Computed values

Compound, Space group, Functional, Remark, Enthalpy of formation [eV per atom]
RhCuS2, "R-3m, #166", SevenNet-l3i5 (machine-learned potential), -, -0.3
Cu2SiSe3, "Cmc2_1, #36", PET-OMat-S (machine-learned potential), -, -0.3
Al2GaB2As5, "Imm2, #44", LDA, doubtful: it includes the strain energy of another functional's geometry, -0.1
In3AlNP3, "Cm, #8", PET-OMat-S (machine-learned potential), -, -0.3
AuKP2, "Cm, #8", TM, -, -0.2
Ni2YGe, "R-3m, #166", PBEsol, -, -0.6
HgZn4S4Se, R3m, r2SCAN, -, -0.8
Y2TeH4, "R-3m, #166", LDA, -, -1.1